First-principles data

wurtzite Al0.75Sc0.25N with Ca on 2.08% of the cation sites and O on 2.08% of the anion sites, stress-free, one quasi-random Al35Sc12CaN47O cell; r2SCAN+rVV10; crystallographic density 3.357 g/cm^3; effective polar-mode frequency perpendicular to the c-axis 618 cm⁻¹; effective IR-active phonon frequency for E ∥ c 502 cm⁻¹
wurtzite AlN with Be on 12.5% of the cation sites and compensating vacancies on 4.17% of the N sites, stress-free, one quasi-random Al42Be6N46 cell; r2SCAN+rVV10; crystallographic density 3.104 g/cm^3; effective polar-mode frequency perpendicular to the c-axis 678 cm⁻¹; effective IR-active phonon frequency for E ∥ c 608 cm⁻¹
tetragonal (P42/nmc) HfO2 with La on 6.25% of the cation sites, Y on 6.25% of the cation sites and compensating vacancies on 3.12% of the O sites, stress-free, one quasi-random Hf28La2Y2O62 cell; r2SCAN+rVV10 (remark: the tetragonal cell is distorted, and is tetragonal only on average); crystallographic density 9.902 g/cm^3; effective polar phonon frequency ω_eff 224 cm⁻¹
wurtzite AlN alloyed with La at 33.3% of the cation sites, stress-free, one quasi-random Al32La16N48 cell; r2SCAN+rVV10; crystallographic density 4.874 g/cm^3; effective polar-mode frequency perpendicular to the c-axis 404 cm⁻¹; effective IR-active phonon frequency for E ∥ c 383 cm⁻¹
CoSi (P213, No. 198), H atoms randomly occupying interstitial sites, 12.0 per 100 lattice sites; PBEsol; volumetric mass density 6.65 g/cm^3; relative volume difference from the pristine crystal with the same number of sites (uncertain by 0.5 percentage points or more) 3.2 %
solid In(Me)3, molecular crystal, space group R3; rev-vdW-DF2; dens. 1.762 g/cm^3; lattice constant a 22.079 Å; lattice constant c 6.426 Å; lowest optical phonon frequency at q = 0 25 cm⁻¹
wurtzite Al0.83Sc0.17N alloyed with Y at 8.33% of the cation sites, stress-free, one quasi-random Al36Sc8Y4N48 cell; r2SCAN+rVV10; crystallographic density 3.556 g/cm^3; effective polar-mode frequency perpendicular to the c-axis 608 cm⁻¹; effective IR-active phonon frequency for E ∥ c 506 cm⁻¹
AlNi (Pm-3m, No. 221), H atoms randomly occupying interstitial sites, 6.1 per 100 lattice sites; PBEsol; volumetric mass density 5.98 g/cm^3; relative volume difference from the pristine crystal with the same number of sites (uncertain by 0.5 percentage points or more) 2.1 %
TiN (Fm-3m, No. 225), randomly distributed substitutional Si on Ti sites, 12.0 per 100 lattice sites, or 24% of the Ti sites; PBEsol; volumetric mass density 5.26 g/cm^3; relative volume difference from the pristine crystal with the same number of sites (uncertain by 0.5 percentage points or more) -3.3 %
P42/nmc HfO2 containing 6.25 cation% Sc, compensating O vacancies on 1.56% and further uncompensated O vacancies on 1.56% of the O sites, stress-free, one quasi-random Hf30Sc2O62 cell; r2SCAN+rVV10 (remark: the tetragonal cell is distorted, and is tetragonal only on average); crystallographic density 10.122 g/cm^3; effective polar phonon frequency ω_eff 247 cm⁻¹
wurtzite GaN alloyed with Gd at 16.7% of the cation sites, (0001) film at +2% biaxial strain, one quasi-random Ga40Gd8N48 cell; r2SCAN+rVV10; crystallographic density 6.456 g/cm^3; effective polar-mode frequency perpendicular to the c-axis 486 cm⁻¹; effective IR-active phonon frequency for E ∥ c 437 cm⁻¹
SbF3 in the solid state, molecular crystal, space group Ama2, 2 formula units per primitive cell; rev-vdW-DF2 (remark: the crystal's bond lengths may be wrong, to judge by measurements); dens. 4.658 g/cm^3; smallest unit cell dimension 4.849 Å; lattice constant along the cell axis of intermediate length 7.149 Å; length of the longest crystallographic axis 7.354 Å; lowest optical phonon frequency at q = 0 68 cm⁻¹
Al-substituted m-phase HfO2 (P21/c) with an Al cation fraction of 18.8% and a compensating O-vacancy fraction of 4.69%, stress-free, one quasi-random Hf26Al6O61 cell; r2SCAN+rVV10; crystallographic density 9.024 g/cm^3; effective polar phonon frequency ω_eff 346 cm⁻¹
P-doped wurtzite Al0.75Sc0.25N (4.17% anion substitution), stress-free, one quasi-random Al36Sc12P2N46 cell; r2SCAN+rVV10; crystallographic density 3.327 g/cm^3; effective polar-mode frequency perpendicular to the c-axis 602 cm⁻¹; effective IR-active phonon frequency for E ∥ c 506 cm⁻¹
polar orthorhombic (Pca21) Hf0.5Zr0.5O2 with La on 12.5% of the cation sites and Nb on 12.5% of the cation sites, stress-free, one quasi-random Hf12Zr12La4Nb4O64 cell; r2SCAN+rVV10; crystallographic density 7.736 g/cm^3; effective polar phonon frequency ω_eff 260 cm⁻¹
monoclinic (P21/c) ZrO2 with Al on 6.25% of the cation sites and Ta on 6.25% of the cation sites, clamped to the polar phase's (001) plane at 0% biaxial strain, in its own lowest orientation, one quasi-random Zr28Al2Ta2O64 cell; r2SCAN+rVV10; crystallographic density 6.030 g/cm^3; effective polar phonon frequency ω_eff 343 cm⁻¹